At the PBE+U level, Cu8O2SeS in F-43m (remark: doubtful: it includes the strain energy of another functional's geometry) shows a Cu₄OS–Cu₄OSe mixing energy (P4̄3m endmembers as reference) of 6.715 meV atom⁻¹.